crystal, symmetry, system, functional, remark, result, measured
La3Sb, Pm-3m, "neutral Sb interstitial, 32-atom cell", HSE06, -, average DOS within approximately ±0.4 eV of the Fermi level 0.856 states/eV per atom, -
InAsS4, No. 82, "Cd replacing In, sublattice concentration 1/5", PBEsol, -, substitution energy E_sub 1.36 eV, -
Ca3Pd2Au, No. 123, "(110) slab, 7.4 Å thick", PBEsol, -, E_surf 0.78 J/m², -
Ag5Pd3, No. 12, -, EAM (force field), -, shear sound speed (polycrystalline) 1.821 km s⁻¹; Debye temperature Θ_D from the average sound velocity 241.9 K, -
MoPtNi2, No. 139, "(100) slab, 9.3 Å thick", r²SCAN, -, E_surf 2.61 J/m², -
HfTiFeIr, No. 216, -, PBEsol, -, volume per atom 15.1 Å³ per atom, -
Ti8V4PdAu3, No. 8, -, PBEsol, -, "average DOS within approximately ±0.4 eV of the Fermi level 0.969 states/eV per atom; E_mix (ref. Ti2VAu and Ti2VPd, both Ama2) -1.442 meV/atom", -
Ag2Cr2TiSe6, P-31m, -, PBEsol, -, theoretical band gap 0.00 eV, -
MnIr3, No. 194, -, PET-OMat-S (machine-learned potential), not the ground state, compression modulus 209 GPa, -
MgYRh2Si2, C2/m, -, r²SCAN, -, volume per atom 16.8 Å³ per atom, -
HfTaSe2Te2, No. 10, "free-standing 2D crystal, 3 layers thick", rMGGAC, -, vacuum work function 4.74 eV, -
Sc3Al3N2O6, No. 12, "Sn replacing Sc (4-fold site), sublattice concentration 1/6", AM05, doubtful, total magnetic moment per cell 0.120 Bohr magnetons; largest single-site spin moment (m_max) 0.032 Bohr magnetons, -
Mg2Au2Ag, No. 127, -, r2SCAN+SOC, -, average DOS within approximately ±0.2 eV of the Fermi level 0.308 states/eV per atom, -
AlB2-type chromium diboride, -, "Ti replacing Cr, sublattice concentration 1/8", LDA, doubtful, substitution energy E_sub -2.28 eV, -
Ni2AuGa, No. 51, "(100) slab, 8.9 Å thick", TM, doubtful: it includes the strain energy of another functional's geometry, E_surf 2.10 J/m², -
Sc4BBi2, No. 139, "(001) slab, 22.4 Å thick", r2SCAN+SOC, -, vacuum work function 2.90 eV, -
TaW5Mo, No. 42, -, EAM (force field), without LO-TO splitting, ω_max(Γ) 254 cm⁻¹, -
ε-indium sulphide, -, -, DD-RSH-CAM, -, theoretical largest gap near E_F 1.383 eV; theoretical energy separation between the highest filled and lowest empty states 1.383 eV, "In2S3 (β, I41/amd): band gap = 2.0 eV"
IrSbP, No. 14, "(010) slab, 6.2 Å thick", LDA, -, E_vac − E_CBM 4.73 eV, -
Zr2TaMoC4, No. 1, "Sc replacing Ta, sublattice concentration 1/4", BLYP, -, average DOS within approximately ±0.4 eV of the Fermi level 0.369 states/eV per atom, -
Fe7PtNi6, No. 123, "Co replacing Fe (site 1 of 4), x_Co = 14.3%", HSE06, doubtful: it relaxed to a cell whose proportions differ from the given one's by over 8%, average DOS within approximately ±0.4 eV of the Fermi level 0.340 states/eV per atom; spin polarization near the Fermi level -32.56 %; total magnetic moment per cell 27.01 Bohr magnetons; largest single-site spin moment (m_max) 3.447 Bohr magnetons, -
ZrVRh6, No. 123, "neutral Zr monovacancy, 32-atom supercell", PBEsol, -, average DOS within approximately ±0.4 eV of the Fermi level 0.915 states/eV per atom, -
Ca3Ni2Ga3, No. 12, "(010) slab, 8.2 Å thick", HSEsol, -, average DOS within approximately ±0.2 eV of the Fermi level 0.358 states/eV per atom, -
Sr3SeTeS, C2/m, -, HSE06, -, formation energy -2.14 eV per atom, -